Computed values

Formula, Symmetry, System, Functional, Result
NiAu2O4 (nickel gold oxide), "I4_1/a, tetragonal", "+1% biaxial strain in the (001) plane, other dimensions held", DFT-PBE, "elastic strain energy 2.264 meV atom⁻¹; average in-plane normal stress (+ tensile, − compressive) 3.201 GPa"
ordered Ba0.75Sr0.25SnO3, "Pmm2, orthorhombic", -2.4% uniaxial strain along [100], DFT-PBEsol, elastic strain energy 6.248 meV atom⁻¹; uniaxial stress (tension positive) -5.906 GPa
ordered W0.75Mo0.25Se2, "Pmm2, orthorhombic", +1% biaxial strain in the (010) plane, PBE+D3(BJ), "elastic strain energy 2.584 meV atom⁻¹; average in-plane normal stress (+ tensile, − compressive) 2.224 GPa"
ordered Sn1.5Ge1.5N4, "P-6, hexagonal", +1% uniaxial strain along [1-100], PET-OMAD-S+D3(BJ) (machine-learned potential), elastic strain energy 0.427 meV atom⁻¹; uniaxial stress (tension positive) 1.055 GPa
cubic TiSrO3, "Pm-3m, cubic", -1.6% uniaxial strain along [111], DFT-PBE, elastic strain energy 2.808 meV atom⁻¹; uniaxial stress (tension positive) -4.492 GPa
InAl5N6 (indium aluminum nitride), "Cm, monoclinic", "+2.4% biaxial strain in the (100) plane, other dimensions held", DFT-PBEsol, "elastic strain energy 16.71 meV atom⁻¹; average in-plane normal stress (+ tensile, − compressive) 9.660 GPa"
ordered Ga0.5Al0.5Sb, "R3m, rhombohedral", "+2% biaxial strain in the (0001) plane, other dimensions held", PET-MAD-S 1.6 (machine-learned potential), "elastic strain energy 8.767 meV atom⁻¹; average in-plane normal stress (+ tensile, − compressive) 2.277 GPa"
Janus SnSSe, P3m1, +1.2% uniaxial strain along [11-20], PBE+D3, elastic strain energy 1.021 meV atom⁻¹; uniaxial stress (tension positive) 1.103 GPa
Al2AsN, "Cm, monoclinic", +0.5% biaxial strain in the (010) plane, SevenNet-l3i5 (machine-learned potential), "elastic strain energy 0.373 meV atom⁻¹; average in-plane normal stress (+ tensile, − compressive) 0.745 GPa"
ScBiFe2O6 (scandium bismuth iron oxide), "R3, rhombohedral", "-4.5% biaxial strain in the (0001) plane, other dimensions held", MACE-MPA-0 (machine-learned potential), "elastic strain energy 52.59 meV atom⁻¹; average in-plane normal stress (+ tensile, − compressive) -16.92 GPa"
ordered InTe0.25Se0.375S0.375, "P3m1, trigonal", -0.8% uniaxial strain along [1-100], PBE+D3(BJ), elastic strain energy 0.327 meV atom⁻¹; uniaxial stress (tension positive) -0.427 GPa
zinc-blende InP, F-43m, "+2% biaxial strain in the (001) plane, other dimensions held", CHGNet 0.3.0 (machine-learned potential), "elastic strain energy 6.470 meV atom⁻¹; average in-plane normal stress (+ tensile, − compressive) 1.840 GPa"
CuAu-I ordered Ga0.5In0.5As, -, -1% biaxial strain in the (001) plane, PET-OMat-S (machine-learned potential), "elastic strain energy 1.333 meV atom⁻¹; average in-plane normal stress (+ tensile, − compressive) -0.813 GPa"
AlVC2 (aluminum vanadium carbide), "P3m1, trigonal", +1% biaxial strain in the (0001) plane, PET-OMAD-S (machine-learned potential), "elastic strain energy 2.944 meV atom⁻¹; average in-plane normal stress (+ tensile, − compressive) 4.524 GPa"
MgZn5O6 (magnesium zinc oxide), "P3m1, trigonal", -1.5% uniaxial strain along [1-100], rigid-ion Morse (force field), elastic strain energy 0.826 meV atom⁻¹; uniaxial stress (tension positive) -1.481 GPa
Ti2VC3 (titanium vanadium carbide), "Immm, orthorhombic", "+1% biaxial strain in the (100) plane, other dimensions held", GFN1-xTB (tight binding), "elastic strain energy 3.519 meV atom⁻¹; average in-plane normal stress (+ tensile, − compressive) 5.753 GPa"
NaCuSe (sodium copper selenide), "P4/nmm, tetragonal", -2.4% uniaxial strain along [110], PET-MAD-S 1.6 (machine-learned potential), elastic strain energy 1.645 meV atom⁻¹; uniaxial stress (tension positive) -1.220 GPa
NiFe, P4/mmm, +6.75% shear strain between [001] and [110], PET-OMat-S (machine-learned potential), elastic strain energy 13.00 meV atom⁻¹; shear stress component 5.586 GPa
α-TeO2, -, "+1.6% biaxial strain in the (001) plane, other dimensions held", PET-OMat-S (machine-learned potential), "elastic strain energy 1.684 meV atom⁻¹; average in-plane normal stress (+ tensile, − compressive) 0.991 GPa"
InGaSeTe, P-3m1, -1% biaxial strain in the (0001) plane, optB88-vdW, "elastic strain energy 1.474 meV atom⁻¹; average in-plane normal stress (+ tensile, − compressive) -0.716 GPa"
ordered Cd0.5Mg0.5Cl2, -, "2D sheet, +1.6% biaxial strain in its plane", DFT-PBE, elastic strain energy 1.848 meV atom⁻¹; mean in-plane 2D stress (positive = tensile) 0.654 N/m
AgLiCl2 (silver lithium chloride), "R-3m, rhombohedral", -0.5% uniaxial strain along [0001], DFT-PBEsol, elastic strain energy 0.068 meV atom⁻¹; uniaxial stress (tension positive) -0.161 GPa
ordered In0.5Ga0.5N, "R3m, rhombohedral", -3.6% biaxial strain in the (0001) plane, PET-MAD-S 1.6 (machine-learned potential), "elastic strain energy 38.65 meV atom⁻¹; average in-plane normal stress (+ tensile, − compressive) -13.42 GPa"
Pt3Bi2Se2 (platinum bismuth selenide), "I2_13, cubic", -2% uniaxial strain along [110], SevenNet-0 (machine-learned potential), elastic strain energy -2.560 meV atom⁻¹; uniaxial stress (tension positive) -0.307 GPa